Simulation summary

orthorhombic V2B3 (vanadium boride) in Cmcm ((100) surface orientation, in-plane transport direction orthogonal to [001], no grain boundaries, purely diffuse surface scattering) was studied in r2SCAN + a Boltzmann size-effect model (remark: not checked against measurements; its bulk resistivity comes from a calculation that missed its lab check), where its thin-film resistivity at 295 K (5 nm thick) equals 30.3 μΩ cm, its thin-film resistivity at 295 K (10 nm thick) equals 23.5 μΩ cm and its thin-film resistivity at 295 K (20 nm thick) equals 19.9 μΩ cm.
Within r2SCAN meta-GGA, t-HfO2 (space group P42/nmc) with 6.25% Si on cation sites and 1.56% uncompensated V_O per O site (σ = 0, single SQS configuration, Hf30Si2O63) (remark: not checked against measurements; the tetragonal cell is distorted, and is tetragonal only on average) is found to have a mean optical permittivity of 4.78.
Within ωB97M-V//ωB97X-D3(BJ), electron-impact cracking of In(NH2)3 gas to In(NH2)2⁺ + NH2 + 2e⁻ (remark: not checked against measurements) is found to have a thermochemical threshold energy at 0 K of 9.71 eV.
Within harmonic transition-state theory on rev-vdW-DF2, the elementary step *CoI → *Co + *I on the Si-terminated (111) surface of CoSi2 (remark: this method missed its lab check on barriers) is found to have a log10 of the forward rate constant in s⁻¹ (200 °C) of 8.5, a log10 of the forward rate constant in s⁻¹ (300 °C) of 9.1, a log10 of the forward rate constant in s⁻¹ (400 °C) of 9.6 and a log10 of the backward rate constant in s⁻¹ (300 °C, per site at unit coverages) of 8.7.
Within ωB97M-V/SMD//B3LYP-D4, the first transition state in the aqueous cleavage of the Sn-O bond of Sn(OH)3-OSn(OH)3 (a cluster model of SnO2) by NH2OH (by its O) (3 further explicit waters, etchant at 1 mol/L, a path on which the metal first binds the new group; at this point: Sn-O forms) is found to have a Sn-O Wiberg bond order (bond to the leaving group) of 0.41, an intrinsic atomic orbital charge on the central Sn of 1.97 e, an intrinsic atomic orbital charge on the leaving O of -0.85 e and a Sn-O Wiberg bond order (forming bond) of 0.04.
the gas-phase reaction Hf(CH2tBu)(NMe2)3 → Hf(NMe2)3 + CH2tBu was studied in a collision-limit estimate on PBE0-D3(BJ) (remark: not checked against measurements), where its log10 of an upper bound on the high-pressure rate constant in s⁻¹ (200 °C) equals -13.4, its log10 of an upper bound on the high-pressure rate constant in s⁻¹ (300 °C) equals -7.4 and its log10 of an upper bound on the high-pressure rate constant in s⁻¹ (400 °C) equals -3.3.
Within r2SCAN meta-GGA, the C54 TiSi2(001) / C11b WSi2(110) junction (listed from the bottom up, strained by up to 2.7%, close-packed rows parallel, with a the shortest axis and c the longest) (remark: an idealized interface) is found to have an interlayer spacing (between the lower TiSi2 and the upper WSi2) of 2.17 Å, a shortest Si-Si distance (between the lower TiSi2 and the upper WSi2) of 2.53 Å, a shortest Si-W distance (between the lower TiSi2 and the upper WSi2) of 2.58 Å, a shortest Ti-Si distance (between the lower TiSi2 and the upper WSi2) of 2.54 Å and a shortest Ti-W distance (between the lower TiSi2 and the upper WSi2) of 3.15 Å.
the elementary step N2H4* + Br* ⟶ NH2NH* + HBr* on Br-precovered Mo(110) at 3.6 Br per nm² (A = 1.12 nm²) was studied in r2SCAN+rVV10//rev-vdW-DF2 (remark: the same calculation in rev-vdW-DF2 missed its lab check on clean surfaces' barriers), where its activation barrier from the separately adsorbed reactants equals 2.22 eV and its reverse activation barrier from the separately adsorbed products equals 0.78 eV.
A surface O atom (bonded to H and Si, and to Sc of the adsorbate; 0.2 Å above the adsorbate-free surface's top heavy atom) beside intact adsorbed ScCp3 on silanol-terminated SiO2 (α-cristobalite, (101) face) with 4.9 single ≡Si–OH sites per nm² (θ = 0.61 nm⁻²) was studied in r2SCAN+rVV10 (remark: partly dissociated, with a bond stretched by over 18%), where its bond length O-H equals 0.97 Å, its bond length O-Si equals 1.65 Å and its bond length O-Sc (to the adsorbate) equals 2.34 Å.
a single Ru adatom on Ru(0001) with 25% of the surface-layer atoms replaced by Cu was studied in transition-state theory on r2SCAN+rVV10 (remark: not checked against measurements; the slab's magnetism may be an artefact; the added element's arrangement is assumed), where its rate per path of hopping in the easiest direction (25 °C) equals 3.9e-06 s⁻¹, its rate per path of hopping in the easiest direction (100 °C) equals 0.017 s⁻¹, its rate per path of hopping in the easiest direction (250 °C) equals 240 s⁻¹ and its rate per path of hopping in the easiest direction (400 °C) equals 49000 s⁻¹.
The reaction O-H* + MoO2Br2 → O-MoO2Br* + HBr on amorphous Ta2O5 film surface with an areal OH density of 4.7/nm² (surface cell area 1.27 nm², p = 10 Pa) was studied in transition-state theory on optB88-vdW//r2SCAN+rVV10 (remark: r2SCAN+rVV10 missed its lab check on sticking probabilities; a lower path may exist; one patch of a glass that a learned potential made; the slab has a lower form; with estimated vibrations), where its log10 of the reaction probability per collision (250 °C) equals 0.0.
An O atom (bonded to 1 Ga and 2 Zn; 3.11 Å from the defect) at an O vacancy (charge 0; the missing O was bonded to 1 In, 1 Ga and 2 Zn; nearest metals Zn at 1.8 Å, Ga at 2.1 Å, In at 2.5 Å, Zn at 2.6 Å and Zn at 2.9 Å) in amorphous In-Ga-Zn-O (In:Ga:Zn = 1:1:2) was studied in r2SCAN meta-GGA (remark: such values missed their lab check; a learned potential made the glass), where its quadrupole coupling C_Q of ¹⁷O equals 4.38 MHz and its field-gradient asymmetry η equals 0.80.